r²SCAN gives ordered InP₀.₆Sb₀.₄ (R3m, No. 160) a volume of 29.4 Å3/atom.
PBE gives TaNbAsP (Imm2) a volume of 16.8 Å3/atom.